Simulation summary

Within r2SCAN on HSE06 geometries, a Li interstitial defect complexed with B at the Si position (Liᵢ–B_Si) in low quartz (silica) (charge +1, spin 1/2, about C1 symmetry, nucleus: O with 1 Si at 1.67 Å and 1 Li at 1.90 Å, with the most spin) is found to have a ¹⁷O C_Q of -14.4 MHz and a site spin magnetisation (Voronoi-cell integration) of 0.844 electrons. Within r2SCAN, Mg at the Si position complexed with Ga at the Si position (MgSi–GaSi) in 4H-silicon carbide (4H, q = -1, Cs symmetry) (remark: the ground state's spin is unsure) is found to have an interatomic distance d_Mg–C from the defect Mg, averaged over 4 adjacent C atoms of 2.097 Å and a net μ_spin of 2 μB. Mg at the Si position complexed with C at the N position (MgSi–CN) in β-silicon nitride (ground-state configuration in each charge state) was studied in r2SCAN (remark: not checked against measurements), where its Ω_rel at q = 0 equals 9.6 Å^3. Within rev-vdW-DF2, an ordered monolayer of the amine C18H39N (R-NH2 → RNH2*, R = octadecyl) on clean rutile SnO₂(110) (4.66 molecules/nm², 2 per cell) (remark: sensitive to the slab's thickness; not every molecule is bonded to the surface) is found to have a N_gauche in the tails of 0 per cell, a ⟨N_bonds⟩ (molecule–surface) of 0.5 per molecule and a N(molecule)–Sn(surface) bond length of 2.26 Å. Within HSE06 on r2SCAN+rVV10 geometries, cation-deficient wurtzite Zn₀.₆₇Mg₀.₃₃O with 4.17% of cation sites vacant to compensate Ge on 4.17% of cation sites (0 GPa, one Zn₂₈Mg₁₆Ge₂O₄₈ quasirandom supercell, spatially uniform +P to −P switching through P6_3/mmc) is found to have a theoretical bandgap energy (at the transition state) of 3.1 eV. MoO₂Br₂(ads) on C₂H₅-precovered Mo(110) with a C₂H₅ areal density of 3.6 × 10^14 cm⁻² (simulation cell of 1.12 nm² in the surface plane) was studied in RPBE//rev-vdW-DF2 (remark: the same calculation in rev-vdW-DF2 missed its lab check on clean surfaces; the layer rearranges into a higher form than its reference, and a lower one may exist; it may split as it lands), where its change in adsorption energy relative to the clean surface (positive = weaker binding) equals 0.87 eV. The reaction GeH4(g) → GeH3* + H* (dissociative adsorption; GeH3 goes to the N atom and H to the Al atom) at two bonded surface atoms (bare Al and bare N) on clean AlN(10-10) (1.23 nm² cell) was studied in r2SCAN+rVV10 (remark: this method missed its lab check on barriers), where its E_a (relative to the adsorbed state) equals 0.30 eV, its apparent activation energy (TS relative to the separated reactants) equals -0.26 eV and its reverse activation energy equals 1.80 eV. Within DD-PBE0 on HSE06 geometries, Y at the Hf position complexed with W at the Hf position (YHf–WHf) in HfZrO₄ (HZO) in Pc (polar orthorhombic phase, Hf and Zr in alternate (001) planes, charge 0, spin 1/2, about C1 symmetry, nucleus: Zr with 7 O at 2.02 to 2.27 Å, 3.41 Å from the atom with the most spin) (remark: hardly checked against measurements for such a metal; the isotropic part is numerically unsure by about 3 MHz; the isotropic part lacks core polarization) is found to have an isotropic ⁹¹Zr HFCC of -6.46 MHz. A Ni atom (in C8H18N2Ni; bonded to H and 2 N, and to 2 Si of the surface) of the adsorbed product of the step Si-H* + Ni(iPr-amd)2 → Si-Ni(iPr-amd)* + HiPr-amd (iPr-amd = N,N'-diisopropylacetamidinato) on Si(100)-(2×1), with one H on each dimer atom (coverage 0.85 per nm²) was studied in PBEsol ΔSCF on r2SCAN+rVV10 geometries (remark: its lab check passed, but had no case like this; its calibration, in a metal, may not carry over; the product may have lower forms; less sure for a transition metal in a compound), where its Ni 2p3/2 core ionization energy (relative to the vacuum level of the surface with no adsorbate, calibrated using one experimental peak) equals 857.61 eV. Within r2SCAN on HSE06 geometries, B on Si's site next to O on N's site in Si2N2O in Cmc21 (charge +1, spin 1/2, about C1 symmetry, nucleus: Si with 1 O at 1.61 Å and 3 N at 1.70 to 1.84 Å, 1.84 Å from the atom with the most spin) (remark: the isotropic part lacks core polarization) is found to have a ²⁹Si isotropic hyperfine coupling constant of 23.2 MHz and an A_dip(²⁹Si) (A∥ = A_iso + 2A_dip) of 0.45 MHz. Within HSE06, a Ga-site vacancy close to the interface of Si₃N₄ on the polar Al₀.₂₅Ga₀.₇₅N faces (3.9 Å into the Al₀.₂₅Ga₀.₇₅N from interface 2 (N-face (0001̄) Al₀.₂₅Ga₀.₇₅N against Si₃N₄), site bonded to 4 N) (remark: one site in one model; a nearby site is lower; a lower state of another sort isn't counted; the defect moves or rebonds away from this site; this method missed its lab check; includes rebonding) is found to have a vertical charge transition level above the Al₀.₂₅Ga₀.₇₅N VBM (charge -1 → -2) of 2.84 eV, an ionic relaxation energy in charge state -2 after a vertical transition from charge state -1 of 0.93 eV, a vertical charge transition level above the Al₀.₂₅Ga₀.₇₅N VBM (charge -2 → -1) of 1.35 eV, an ionic relaxation energy in charge state -1 after a vertical transition from charge state -2 of 0.56 eV and a mass-weighted displacement ΔQ between charge states -1 and -2 of 20.6 amu^½ Å. N on Si's site near the interface of SiO2 on Si(001) (model 3) (in the silicon, 7.3 Å away from interface 1) was studied in HSE06 (remark: one site in one model; this method missed its lab check), where its +1/0 CTL with respect to the VBM of Si equals 0.33 eV and its 0/-1 CTL with respect to the VBM of Si equals 0.86 eV. Within HSE06, W substituting for Zn, with H added, near the a-Al₂O₃/a-InGaZn₄O₇ interface (distance from interface 1 into the amorphous InGaZn₄O₇: 6.9 Å) (remark: one site in one model; shallow levels aren't counted) is found to have an equilibrium trap charge state with E_F at E_v of a-InGaZn₄O₇ of 5 e and an equilibrium charge state at E_F = E_C in a-InGaZn₄O₇ of 4 e. Within PBEsol, platinum atoms randomly occupying tungsten lattice sites in W (tungsten) in Im3̄m (c = 3.0/100 per lattice site) is found to have a mass per unit volume of 19.7 g/cm³ and a relative volume difference from the pristine crystal with the same number of sites (uncertain by 0.5 percentage points or more) of -0.1 %. Within PBEsol ΔSCF on r2SCAN+rVV10 geometries, a Ti atom (in C4H11O3Ti; bonded to 3 O, and to 2 O of the surface) of the adsorbed product of the step O-Ti(OEt)3* + H2O → O-Ti(OH)(OEt)2* + EtOH (earlier: Ti(OEt)4 monomer binds at O-H and loses OEt as EtOH) on OH-terminated anatase TiO₂(001) (4.7 terminal OH nm⁻²) (surface coverage 0.78 nm⁻²) (remark: its lab check passed, but had no case like this; the real surface's full reconstruction is left out; its calibration, in a metal, may not carry over; the product may have lower forms; less sure for a transition metal in a compound) is found to have a Ti 2p3/2 core ionization energy (relative to the vacuum level of the surface with no adsorbate, calibrated using one experimental peak) of 462.44 eV. Within r2SCAN, an extra Be atom in amorphous Ta50Si20N30 (relaxed from the largest voids, mean over sites) (remark: not checked against measurements; a learned potential made the glass) is found to have a dissolution energy relative to bulk Be of 0.17 eV. gaseous GaCl2(OH) (name: dichloro(hydroxo)gallium) was studied in binary-encounter-Bethe (BEB) theory on G0W0 levels//ωB97X-D3(BJ) (remark: this method missed its lab check), where its maximum total ionisation cross section by electron impact equals 10.8 Å². An O atom (of a hydroxyl; neighbours In at 2.17 Å (which has 5 O), In at 2.37 Å (6 O), In at 2.55 Å (6 O); H at 0.993 Å; 0.99 Å from the defect) at interstitial H (charge +1; as a hydroxyl; nearest metals In at 2.4 Å, Zn at 2.6 Å, In at 2.6 Å, In at 2.9 Å and Ga at 3.0 Å) in amorphous In-Ga-Zn oxide (In:Ga:Zn = 3:1:1) (1 eV broadening, energy scale calibrated to ZnO's measured peak) was studied in LAK with a full core hole on r2SCAN geometries (remark: such values missed their lab check; a learned potential made the glass), where its onset energy of the oxygen K-edge NEXAFS spectrum at the 0.25 Mb level equals 532.79 eV, its centre of gravity of the oxygen K-edge X-ray absorption spectrum over 528–548 eV equals 539.14 eV, its oxygen K-edge absorption peak energy (1st of 2 peaks) equals 538.2 eV and its O K-edge absorption peak energy (2nd of 2 peaks) equals 546.0 eV. Si₂H₆* → SiH₃SiH₂* + H* on Si-terminated Mo₃Si(110) with 8.9 Si/nm² preadsorbed (simulation cell of 1.35 nm² in the surface plane) was studied in optB88-vdW//rev-vdW-DF2 (remark: the same calculation in rev-vdW-DF2 missed its lab check on clean surfaces' barriers; it binds differently on the clean surface), where its TS energy shift, covered minus clean surface, gas-referenced equals 1.32 eV. Within TASK, interstitial H near the interface of orthorhombic HfO2(100) on amorphous SiO2 (4.0 Å into the orthorhombic HfO2 from interface 2, bonded to 1 O at charge +1, bonded to 3 Hf at charge -2) (remark: one site in one model; the H stays a proton, with its electrons on the stack's own atoms; the same calculation in HSE06 missed its lab check) is found to have a U_eff (q = 0) of -3.28 eV. the aqueous cleavage of the Si-O bond of Si(OH)-O at a bridgehead of the cage Si(OSiH2O)3SiH (a cluster model of SiO2) by water (helped by H3PO4) (3 extra explicit H2O, [etchant] = 1 M, associative pathway) was studied in ωB97M-V/SMD//B3LYP-D4 (remark: this method missed its lab check), where its free energy of the pre-reaction complex with respect to the isolated reactants at 25 °C equals 24.6 kJ/mol, its relative Gibbs energy of TS1 (Si-O bond forming and H transfer, 25 °C, separated reactants taken as zero) equals 87.6 kJ/mol, its Gibbs free energy of the intermediate (adduct) relative to the separated reactants at 25 °C equals 87.3 kJ/mol, its G_rel of transition state 2 (H transfer and Si–O bond rupture, 25 °C, zero at the isolated reactants) equals 88.2 kJ/mol and its G(product complex) − G(separated reactants) at 25 °C equals 27.0 kJ/mol. The reaction Si-N + H2S → Si-SH + H-N of one molecule with one Si-N bond in amorphous SiOCN with 11% H (modelled as Si40O40N18C10H14) (at one 1.74 Å bond picked for a low transition state, with the attacked Si bonded to 1 O, 1 N and 2 C, and the leaving N to 1 H and 2 Si at angles of 113° and 121° to the bond) was studied in r2SCAN+rVV10 (remark: this method missed its lab check on reaction energies; the glass is a bond-switching model; the attacked bond doesn't fully break), where its reaction free energy ΔG (T = 25 °C, p = 1 bar for each gas) equals 0.83 eV, its reaction free energy ΔG (T = 400 °C, p = 1 bar for each gas) equals 1.44 eV and its reaction free energy ΔG (T = 900 °C, p = 1 bar for each gas) equals 2.21 eV. Within LAK with a full core hole on r2SCAN geometries, an O atom (neighbours Zn at 1.93 Å (which has 4 O), Zn at 1.98 Å (4 O), Zn at 1.99 Å (3 O), Zn at 2.23 Å (4 O); 3.94 Å from the defect) at an O vacancy (charge +2; the missing O was bonded to 4 Zn; nearest metals Zn at 2.0 Å, Zn at 2.2 Å, Zn at 2.6 Å, Zn at 2.9 Å and Zn at 3.3 Å) in amorphous GaZnO_x (Ga/Zn = 1/5) (1 eV broadening, energies calibrated against the measured ZnO peak) (remark: such values missed their lab check; a learned potential made the glass) is found to have an onset energy of the oxygen K-edge NEXAFS spectrum at the 0.25 Mb level of 531.56 eV, a centre of gravity of the oxygen K-edge X-ray absorption spectrum over 528–548 eV of 538.68 eV, an oxygen K-edge absorption peak energy (1st of 6 peaks) of 532.8 eV, an O K-edge absorption peak energy (2nd of 6 peaks) of 535.8 eV, an O K-edge absorption peak energy (3rd of 6 peaks) of 538.3 eV and an energy of the 4th of 6 peaks in the oxygen K-edge X-ray absorption spectrum of 541.3 eV. an N vacancy near the interface of Si₃N₄ on polar GaN surfaces (Si₃N₄/GaN interface #2 (N-polar, (0001̄)), 2.2 Å on the amorphous Si₃N₄ side, bonded to 3 Si) was studied in HISS (remark: one site in one model; not converged with the cell's size; the same calculation in HSE06 missed its lab check), where its U_eff (q = 0) equals 0.65 eV.